First-principles data

compound  symmetry  functional  shear modulus [GPa]  elastic modulus (E) [GPa]  transverse contraction ratio  theoretical density [g/cm^3]  bulk modulus B [GPa]  AU  lab value
Y3IrGa3Ge2  P-62m  DFT-r2SCAN  64.6  159  0.23  7.66  98.2  0.43  -
CaAgAsO4  Cmcm  DFT-r2SCAN  38.0  101  0.33  4.91  95.3  0.34  -
BaPtSbO6  P312  DFT-r2SCAN  36.8  97.9  0.33  6.48  90.1  1.2  -
Y2OS2  P21/c  DFT-r2SCAN  46.5  120  0.29  4.43  95.2  0.22  -
C24H16Cd2N14O6  P-1  r2SCAN+rVV10  5.0  13.7  0.36  2.09  14.6  7.2  -
IrAsS  Pmn21  DFT-r2SCAN  106  264  0.25  9.79  172  0.50  IrAsS (pyrite type, Pa-3): density = 10.23 g/cm³ (298 K, X-ray density)
Li5TlO4  P42/nmc  DFT-r2SCAN  48.3  122  0.26  4.91  84.8  0.08  -
Y2NiFeO6  P21/c  r2SCAN+U  74.9  198  0.32  5.87  184  0.15  -